Calculated properties

| Crystal | Symmetry | Case | Theory | Remark | Result |
|---|---|---|---|---|---|
| zinc sulfide | #216 | N_S at the Zn core of the 30° Shockley partial dislocation, Burgers vector 1/6⟨112⟩, line along ⟨110⟩, glide plane (111), core structure: glide set, unreconstructed, one defect per 15.2 Å of line | r²SCAN | not checked against measurements | (0/-1) transition level above the bulk valence band maximum for the defect in bulk material 0.12 eV |
| indium phosphide | #216 | In-site Fe in the core of the 90° In-core Shockley partial, Burgers vector 1/6⟨112⟩, line along ⟨110⟩, glide plane (111), core structure: glide set, with the double-period reconstruction, one defect per 16.7 Å of line | r²SCAN | not checked against measurements; includes the potential of a charged line, which depends on the cell | ε(+1/0) − E$_{VBM}$,bulk at the core 0.89 eV |
| gallium arsenide | #216 | interstitial beryllium at the 90° Shockley partial with an gallium core, Burgers vector 1/6⟨112⟩, line along ⟨110⟩, glide plane (111), core structure: glide set, with the double-period reconstruction, one defect per 16.0 Å of line | r²SCAN | not checked against measurements | (+2/0) transition level above the bulk valence band maximum for the defect in bulk material 0.55 eV |
| C | Fd-3m | Si on C's site at the 30° Shockley partial, Burgers vector 1/6⟨112⟩, line along ⟨110⟩, glide plane (111), core structure: glide set, with its core atoms paired along the line, one defect per 10.1 Å of line | r²SCAN | not checked against measurements | ε(0/-1) − E$_{VBM}$,bulk at the core 3.18 eV; ε(-1/-2) − E$_{VBM}$,bulk at the core 3.44 eV |
| boron arsenide | #216 | As-site O in the core of the 90° As-core Shockley partial, Burgers vector 1/6⟨112⟩, line along ⟨110⟩, glide plane (111), core structure: glide set, with the double-period reconstruction, one defect per 13.5 Å of line | r²SCAN | not checked against measurements | (+1/0) transition level above the bulk valence band maximum for the defect in bulk material 0.07 eV; (0/-1) transition level above the bulk valence band maximum for the defect in bulk material 0.67 eV |
| SiC | P63mc | V on Si's site at the Si core of the Frank partial of vacancy type, 4H polytype, Burgers vector 1/4[0001], line along ⟨11-20⟩, fault plane (0001), lowest core structure found, one defect per 12.3 Å of line | r²SCAN | not checked against measurements | ε(+1/0) − E$_{VBM}$,bulk at the core 0.88 eV; ε(0/-1) − E$_{VBM}$,bulk at the core 1.60 eV; (+1/0) transition level above the bulk valence band maximum for the defect in bulk material 0.98 eV; (0/-1) transition level above the bulk valence band maximum for the defect in bulk material 1.76 eV |
| boron phosphide | #216 | P on B's site at the P core of the 30° Shockley partial, Burgers vector 1/6⟨112⟩, line along ⟨110⟩, glide plane (111), core structure: glide set, with its core atoms paired along the line, one defect per 12.8 Å of line | HSE06 on r2SCAN geometries | not checked against measurements | (+1/0) transition level above the bulk valence band maximum for the defect in bulk material 1.65 eV |
| germanium | #227 | Se substituting for Ge at an undissociated screw dislocation, Burgers vector 1/2⟨110⟩, line along ⟨110⟩, core structure: glide set, reconstructed with a double period, one defect per 16.1 Å of line | r²SCAN | not checked against measurements | (+2/+1) transition level above the bulk valence band maximum for the defect in bulk material 0.10 eV |
| aluminum nitride | #186 | C interstitial at the a+c mixed threading dislocation core, b = 1/3⟨11-23⟩, line direction [0001], slip plane (1-100), lowest-energy core found, one defect every 10.0 Å along the line | r²SCAN | not checked against measurements | (-1/-2) transition level above the bulk valence band maximum for the defect in bulk material 3.68 eV |
| silicon | #227 | substitutional Cu on the Si site at the Lomer dislocation core, Burgers vector 1/2⟨110⟩, line along ⟨110⟩, glide plane (001), core structure: 5/7 ring, one defect per 15.4 Å of line | r²SCAN | not checked against measurements; the crystal between the cell's cores is strongly sheared | ε(0/-1) − E$_{VBM}$,bulk at the core 0.34 eV; (+1/0) transition level above the bulk valence band maximum for the defect in bulk material 0.09 eV; (0/-1) transition level above the bulk valence band maximum for the defect in bulk material 0.30 eV; (-1/-2) transition level above the bulk valence band maximum for the defect in bulk material 0.74 eV |